At the HSE06 hybrid DFT level, the Nb_Hf–La_Hf center in monoclinic HfO2 (charge +2, spin 1, about C1 symmetry, nucleus: Hf with 7 O at 2.02 to 2.51 Å, 6.39 Å from the atom with the most spin) (remark: the isotropic part lacks core polarization) shows a hafnium-177 hyperfine interaction tensor eigenvalue closest to zero of -10.2 MHz, a ¹⁷⁷Hf HFC principal value A_ii (second largest in magnitude) of -10.6 MHz and a ¹⁷⁷Hf principal hyperfine coupling constant (largest in magnitude) of -11.8 MHz.